{"compound": "Sr3Pt7Zn2", "space_group": "C2/m", "system": "Ga substituting for Zn, 1 in 6", "method": "PET-OMat-S (machine-learned potential)", "substitutional energy [eV]": -0.34}
{"compound": "monoclinic Bi₂As₂Se₄TeS", "space_group": "P2/m", "method": "rev-vdW-DF2", "average bond length from Te to its 6 closest atoms [Å]": 3.080, "average bond length from S to its 6 closest atoms [Å]": 2.961}
{"compound": "Hf2Pt2Se3Te5", "space_group": "Cm", "method": "HSE06", "electronic density of states near the Fermi level (within about 0.4 eV) [states/eV per atom]": 0.113}
{"compound": "orthorhombic HfTi₅NbN₇", "space_group": "Imm2", "method": "r²SCAN+SOC", "remark": "doubtful: it includes the strain energy of another functional's geometry", "enthalpy of formation [eV per atom]": -1.81}
{"compound": "monoclinic Be₂Si₂As₃P", "space_group": "Pm", "method": "r²SCAN", "average electron effective mass [m0]": 0.33}
{"compound": "orthorhombic Ca₂Zn₄Ga₃Al", "space_group": "C222", "system": "Ge at the Ga position (5-fold site), 1-in-9 replacement", "method": "PBEsol", "substitutional energy [eV]": -0.22}
{"compound": "monoclinic Rb₂Ag₂GeS₄", "space_group": "C2/c", "system": "Se at the S position (site 2 of 2), 1-in-16 replacement", "method": "HSE06", "calculated largest E_g near the Fermi energy [eV]": 2.997, "calculated highest occupied to lowest unoccupied eigenvalue gap [eV]": 2.997}
{"compound": "orthorhombic YPd₃Au₄(100) surface", "space_group": "Immm", "system": "film thickness 7.9 Å", "method": "r²SCAN", "workfunction [eV]": 4.46}
{"compound": "tetragonal FePdAl₂(110) surface", "space_group": "P4/mmm", "system": "film thickness 4.1 Å", "method": "PBEsol+SOC", "γ_surf [J/m^2]": 1.91}
{"compound": "tetragonal PtNi₃Si₂", "space_group": "P4mm", "system": "Ge at the Si position (next to 5 Ni and 4 Pt), 1-in-8 replacement", "method": "r²SCAN+SOC", "remark": "doubtful: it includes the strain energy of another functional's geometry", "substitutional energy [eV]": 0.81}
{"compound": "orthorhombic Ca₃RhCu", "space_group": "Pmmn", "method": "PBEsol", "mean atomic volume [A^3/atom]": 24.4}
{"compound": "triclinic SnGe₂C₃Si₂", "space_group": "P1", "method": "SevenNet-0 (machine-learned potential)", "Hill shear modulus [GPa]": 58.02, "modulus of elasticity (Hill average) [GPa]": 153.1, "Γ-point frequency of the computational cell's topmost phonon branch [1/cm]": 735.9, "mixing energy relative to SnGe₅Si₂ and SnC₅Si₂ in the I4̄ structure [meV atom⁻¹]": 50.91, "Poisson's ratio (Voigt–Reuss–Hill average)": 0.319, "estimated Vickers hardness (empirical correlation) [GPa]": 8.761}
{"compound": "rhombohedral RbNbCl₆(112̄0) surface", "space_group": "R3̄", "system": "film thickness 9.4 Å", "method": "r²SCAN", "VBM depth below vacuum [eV]": 7.83}
{"compound": "CaC6", "space_group": "P63/mmc", "system": "neutral Ca vacancy, 42-atom cell, Ca-rich", "method": "LDA", "remark": "doubtful: it includes the strain energy of another functional's geometry", "E_f [eV]": 1.23}
{"compound": "cubic Ca₃PBr₃", "space_group": "Pm3̄m", "method": "HSE06", "Hill shear modulus [GPa]": 25.59, "modulus of elasticity (Hill average) [GPa]": 62.88, "elastic stiffness constant C11 [GPa]": 88.73, "elastic stiffness constant C12 [GPa]": 13.57, "elastic stiffness constant C44 [GPa]": 19.69, "Poisson's ratio (Voigt–Reuss–Hill average)": 0.229}
{"compound": "tetragonal TiVW", "space_group": "P4/nmm", "method": "r²SCAN", "unit-cell parameter a [Å]": 3.116, "lattice constant c [Å]": 9.470, "mass per unit volume [g cm⁻³]": 10.21, "⟨d_NN⟩ [Å]": 2.655, "minimum interatomic distance [Å]": 2.628}
{"compound": "Mg₃AuAg₂", "system": "slab cut parallel to the (101) plane, t_film ≈ 9 Å, surface ∥ parent {310}_cubic, outermost Ag → Cu", "method": "r²SCAN", "electronic density of states near the Fermi level (within about 0.2 eV) [states/eV per atom]": 0.345}
{"compound": "triclinic CoPd₂Ge₈", "space_group": "P1̄", "method": "PBEsol+DMFT", "largest lasting magnetic moment of any d shell in the paramagnetic regime [μB]": 0.060, "maximum short-time (τ = 0) d-shell moment [μB]": 1.320, "mass enhancement m*/m": 1.055}
{"compound": "hexagonal SrPdAg₄", "space_group": "P6̄m2", "method": "r²SCAN", "unit-cell parameter a [Å]": 5.625, "lattice constant c [Å]": 4.560}
{"compound": "trigonal Li₃NdBi₂(101̄0) surface", "space_group": "P3̄m1", "system": "film thickness 8.1 Å", "method": "PBEsol", "maximum local spin moment [μB]": 3.332}
{"compound": "orthorhombic TiTaW₄", "space_group": "Cmmm", "system": "Hf at the Ti position, 1-in-6 replacement", "method": "r²SCAN", "unit-cell parameter a [Å]": 4.495, "cell length b [Å]": 9.689, "lattice constant c [Å]": 4.498, "average nearest-neighbor distance at the 8-coordinate dopant site [Å]": 2.830, "relative variation of the volume per atom [%]": 0.765}
{"compound": "IrPtGe4", "space_group": "I41/amd", "system": "(110) surface, 4.2 Å film", "method": "PBEsol", "γ_surf [J/m^2]": 1.09}
{"compound": "TiIrGe", "space_group": "P-6m2", "system": "neutral Ti vacancy, 36-atom cell, from the pure elements", "method": "SevenNet-l3i5 (machine-learned potential)", "E_f [eV]": 0.93}
{"compound": "tetragonal Hf₃Ge₂", "space_group": "P4/mbm", "system": "Na at the Hf position (4-fold site), 1-in-18 replacement", "method": "r²SCAN+SOC", "remark": "doubtful: it includes the strain energy of another functional's geometry", "substitutional energy [eV]": 2.22}
{"compound": "monoclinic Zr₄VCN₄", "space_group": "Cm", "system": "Sn at the Zr position (site 4 of 4), 1-in-12 replacement", "method": "r²SCAN", "unit-cell parameter a [Å]": 5.580, "cell length b [Å]": 3.221, "lattice constant c [Å]": 13.06, "average nearest-neighbor distance at the 6-coordinate dopant site [Å]": 2.264, "relative variation of the volume per atom [%]": 0.812}
{"compound": "RhTeBr", "system": "neutral antisite Te on the Br sublattice in a sheet, 36 atoms per supercell, pure elements as reference", "method": "SevenNet-0 (machine-learned potential)", "remark": "doubtful", "E_f [eV]": 0.76}
{"compound": "monoclinic Ag₂CdSiS₂Se₂", "space_group": "C2", "method": "HSE06", "calculated largest E_g near the Fermi energy [eV]": 1.711, "calculated highest occupied to lowest unoccupied eigenvalue gap [eV]": 1.711}
{"compound": "trigonal Ti₄Si₂CN", "space_group": "P3̄m1", "system": "Ge at the Si position, 1-in-8 replacement", "method": "r²SCAN+D3(BJ)", "substitutional energy [eV]": 0.01}
{"compound": "rhombohedral CoNi₃", "space_group": "R3̄m", "method": "HSE06", "remark": "doubtful: the cell isn't fully relaxed", "mean atomic volume [A^3/atom]": 11.1}
{"compound": "Pt₃Zn₂", "system": "slab cut parallel to the (0001) plane, roughly 11 Å in thickness, corresponding to a {111} face of the cubic parent", "method": "LDA", "workfunction [eV]": 5.51}
{"compound": "hexagonal Ca₂PdAl₃", "space_group": "P6₃/mmc", "method": "HSE06", "remark": "doubtful: it includes the strain energy of another functional's geometry", "enthalpy of formation [eV per atom]": -0.61}
{"compound": "orthorhombic Sc₆Cu₅Zn(010) surface", "space_group": "Cmmm", "system": "film thickness 20.5 Å", "method": "HSE06", "calculated E_gap [eV]": 0.00}